amorphous InGaZnO₄ with a surface OH density of 6.9 nm⁻², gain peak (mostly the O-H stretch of weakly hydrogen-bonded OH bonded to Ga and W) in the infrared difference spectrum (after less before, reacting groups only, field normal to the surface, 20 cm-1 line width) of the step O-H* + WF6 → O-WF5* + HF, 1.2 nm² cell by r2SCAN+rVV10 (remark: such values missed their lab check in r2SCAN+rVV10; one small patch, and a learned potential made the glass; the product may have lower forms) => wave number (harmonic) 3646 1/cm
zircon (ZrSiO₄), pair made of a fluorine-on-oxygen substitution and a vacant zirconium site, in its lowest form at each charge by HSE (remark: not checked against measurements) => formation energy change ΔE_form at the VBM for defect charge -1 and a -1.5% hydrostatic change in cell volume 88 meV, formation energy change ΔE_form at the VBM for defect charge -1 and a +1.5% hydrostatic change in cell volume -142 meV, change in defect formation energy at -2% biaxial strain in the (001) plane for charge state -1, with the Fermi level at the VBM -74 meV, change in defect formation energy at +2% biaxial strain in the (001) plane for charge state -1, with the Fermi level at the VBM -229 meV, ΔE_form (-1% strain, uniaxial stress ∥ [100], q = -1, E_F at VBM, most stable orientation) -61 meV, ΔE_form (+1% strain, uniaxial stress ∥ [100], q = -1, E_F at VBM, most stable orientation) -98 meV
a-In-Ga-O (cation ratio In:Ga = 1:1), O atom (bonded to 3 In at 2.10 to 2.14 Å), defect-free, quenched sample 7 by HSE06 on r2SCAN geometries (remark: such values missed their lab check; a learned potential made the glass) => ¹⁷O NMR quadrupolar coupling parameter C_Q 5.56 MHz
A-type La₂O₃, nickel-on-lanthanum substitution, net spin 1 μB at charge -2 and 0 μB at charge -3 by r²SCAN (remark: it has rearranged away from the named sites; such values missed their lab check) => energy released on relaxing charge state -2 from the equilibrium geometry of charge state -3 to its own 1.20 eV, Huang–Rhys factor for lattice relaxation after the charge-state change -3 → -2, evaluated in charge state -2 43, ħω_eff, charge state q = -2, along the -2/-3 configuration coordinate 23 meV, energy released on relaxing charge state -3 from the equilibrium geometry of charge state -2 to its own 1.27 eV, Huang–Rhys factor for lattice relaxation after the charge-state change -2 → -3, evaluated in charge state -3 51, ħω_eff, charge state q = -3, along the -2/-3 configuration coordinate 21 meV
the aqueous cleavage of the In-As bond of In(OH)2(H2O)-AsH2 (a cluster model of InAs) by acid hydrolysis with H3O⁺, no further explicit waters, etchant at 1 mol/L, hydrolysis by LC-ωPBE-D3(BJ)/SMD//B3LYP-D4 (remark: this method missed its lab check; includes the metal's uptake of water; the metal may hold too few waters; with so few waters the separated reactants lie too high, so the etchant seems too reactive) => reactant-complex free energy at 25 °C, referenced to the free reactants -96.9 kJ/mol, Gibbs energy of the first transition state relative to the separated reactants, 2 H transfers, 25 °C 7.6 kJ/mol, Gibbs free energy of the intermediate (bond intact, no new ligand other than water on the metal) relative to the separated reactants at 25 °C -63.8 kJ/mol, Gibbs energy at 25 °C of the second transition state, where the indium–arsenic bond breaks, referenced to infinitely separated reactants -16.8 kJ/mol, free energy of the product complex with respect to the isolated reactants at 25 °C -21.6 kJ/mol
the aqueous cleavage of the Si-C bond of SiF3-CH=CH2 (a cluster model of a low-k film, as made or after a plasma) by HF2⁻, 3 further explicit waters, etchant at 1 mol/L, associative path by PBE0-D3(BJ)/SMD//B3LYP-D4 (remark: this method missed its lab check) => ΔG‡ at 25 °C (maximum rise in G from the reactants or any prior minimum) 84.4 kJ/mol, log10 of the per-bond transition state theory rate in s⁻¹ at 25 °C in 1 M etchant -2.0
gas-phase reaction AlH2Me → AlHMe + H by a collision-limit estimate on PBE0-D3(BJ) (remark: not checked against measurements) => upper-bound log10 k(p→∞) at 200 °C, with k in s⁻¹ -20.3, upper-bound log10 k(p→∞) at 300 °C, with k in s⁻¹ -13.8, upper-bound log10 k(p→∞) at 400 °C, with k in s⁻¹ -9.3
the reaction Al(CH3)(Cp)* → Al(Cp)* + CH3* on Al/Cu-terminated θ-CuAl2(101) by harmonic transition-state theory on optB88-vdW//rev-vdW-DF2 (remark: the same calculation in rev-vdW-DF2 missed its lab check on barriers) => log10 k_fwd (s⁻¹) at 200 °C 5.7, log10 k_fwd (s⁻¹) at 300 °C 6.8, log10 k_fwd (s⁻¹) at 400 °C 7.6, log10 k_b (s⁻¹ per site, unit coverages) at 300 °C 6.4
Ge(110) with a monolayer of H (one on each outermost Ge atom), etch step (*Ge)(*GeH)2Ge• + CH3Cl(g) → (*Ge)(*GeH)2GeCl + CH3(g) (the dangling bond taking Cl from CH3Cl), 1.36 nm² cell by r2SCAN+rVV10 (remark: not checked against measurements) => adsorption energy E_ads before reaction (negative = exothermic) -0.22 eV, ΔE (separated reactants → separated products) -0.17 eV, final-state energy relative to the separated reactants (products still adsorbed) -0.30 eV, E_des of the gaseous product 0.13 eV
hydroxylated α-cristobalite SiO₂(101) with 4.9 single silanols per nm², reaction O-VO(OiPr)2* + H2O → O-VO(OH)(OiPr)* + iPrOH (co-reactant's ligand exchange; following O-H* + VO(OiPr)3 → O-VO(OiPr)2* + iPrOH; the grafted V is bonded to one O of the surface), 1.63 nm² cell by transition-state theory on r2SCAN+rVV10 (remark: this method missed its lab check on barriers; the products lie above the transition state; the reference surface relaxed to a lower form) => log₁₀ of the rate of crossing the barrier from the gas, per free site, in s⁻¹, at p = 1 Torr and T = 100 °C 1.7, log₁₀ of the rate of crossing the barrier from the gas, per free site, in s⁻¹, at p = 1 Torr and T = 200 °C 1.5, log₁₀ of the rate of crossing the barrier from the gas, per free site, in s⁻¹, at p = 1 Torr and T = 300 °C 1.3, log₁₀ of the rate of crossing the barrier from the gas, per free site, in s⁻¹, at p = 1 Torr and T = 400 °C 1.2, base-10 logarithm of the rate constant (s⁻¹) at 100 °C, with the adsorbed state as the initial state 4.3, base-10 logarithm of the rate constant (s⁻¹) at 200 °C, with the adsorbed state as the initial state 5.7
reactant complex of the gas-phase oxygen transfer TaHCp2 + N2O → TaH(O)Cp2 + N2, triplet by PBE0-D3(BJ)//ωB97X-D3(BJ) (remark: not checked against measurements; strong spin-orbit coupling is left out) => ΔH_298 with respect to the isolated reactants -46.6 kJ/mol
hexagonal Ti (P6₃/mmc, hexagonal), chlorine interstitial migration, in the fastest direction, within the (001) plane, under 1 bar each of HCl and H2, as if the solution stayed dilute and no compound formed by RPBE + harmonic transition-state theory on rescaled r2SCAN geometries and vibrations (remark: not checked against measurements) => log10 P (permeability in atoms/m/s, T = 100 °C) -10.9, log10 P (permeability in atoms/m/s, T = 400 °C) 1.5, log10 P (permeability in atoms/m/s, T = 800 °C) 7.4